Calculated properties

At the r2SCAN level, CaCo₂SiAs in No. 107 shows an unscreened plasma frequency of 3.15 eV, a vF,rms of 3.43 ×10⁵ m/s, a λ × ρ0 of 18.1 ×10⁻¹⁶ Ω m², a smallest principal plasma frequency of 3.02 eV, a Drude plasma energy (maximum over directions) of 3.39 eV and a resistivity–mean free path product along the best axis of 17.4 ×10⁻¹⁶ Ω m².
According to r2SCAN, Mg₆NiFeO₈ in No. 47 has a site-averaged Ni spin moment (incl. induced contributions) of 1.81 μB and a site-averaged Fe spin moment (incl. induced contributions) of 3.85 μB.
At the r2SCAN level, Rh2InSn in P4/mmm shows a shortest Rh–In bond length of 2.80 Å and a shortest Rh–Sn bond length of 2.80 Å.
According to r2SCAN, ScCo2Ni4 in I4/mmm has a saturation magnetisation μ_0M_s of 0.73 T and a spin polarization P at the Fermi energy of -75 %.
According to r²SCAN+rVV10 shifted to the HSE06 gap, Ba₃AsOCl in No. 11 has a calculated excess of the optical onset over the energy gap of 0.00 eV, a direct absorption onset at α = 10 μm⁻¹ of 2.90 eV, a direct-transition absorption coefficient α(589 nm) of 0.00 per μm and an ideal solar cell efficiency for a 0.5 μm thick absorber with direct absorption only of 19.4 %.
At the r²SCAN+rVV10 level, Sn2O3 in R-3 shows a Pugh's ductility index (B/G) of 1.68, a longitudinal speed of sound of 3.55 km s⁻¹, a transverse speed of sound of 2.04 km s⁻¹, an average elastic wave velocity vm of 2.27 km s⁻¹, a Debye temperature of 264 K and a minimum lattice thermal conductivity κ_min of 0.65 W/m·K.
According to r²SCAN+rVV10, Na3CuBr4 in I-42m has a hull distance of 127 meV atom⁻¹, a cohesive energy Ec of 2.99 eV atom⁻¹ and a volumetric mass density of 3.07 g/cm^3.
At the r2SCAN level, TiTaPt2 in P4/mmm shows a reflectivity at 450 nm of 49 %, a reflectivity at 550 nm of 57 %, a reflectivity at 633 nm of 63 % and a reflectivity at 650 nm of 63 %.
According to r2SCAN, EuPaP₂ in No. 166 has an absorptive part ε2 of the interband dielectric function averaged from 800 to 2500 nm of 16.
According to r2SCAN, ordered Hf₂NiSb₀.₅As₀.₅ in No. 6 has an electron occupation of the 5d subshell per hafnium atom of 3.1, an occupied Hf 5d band center relative to the Fermi level of -2.35 eV, an electron occupation of the 3d subshell per nickel atom of 8.8, an occupied Ni 3d band center relative to the Fermi level of -2.45 eV, an electron occupation of the 5s subshell per antimony atom of 1.4 and an occupied Sb 5s band center relative to the Fermi level of -10.70 eV.
At the r²SCAN+rVV10 level, BiScSe3 in P21/m shows a bismuth electric field gradient (Vzz) of 9.47 ×10²¹ V/m², an EFG asymmetry parameter η at the Bi site of 0.10, a magnitude of CQ(Bi) of 96.7 MHz, a highest NQR transition frequency for Bi of 16.1 MHz, a scandium electric field gradient (Vzz) of -0.57 ×10²¹ V/m² and an EFG asymmetry parameter η at the Sc site of 0.80.
According to r²SCAN+U, Tl₃Mn₂VF₉ in No. 164 has a volume of 15.1 Å³/atom.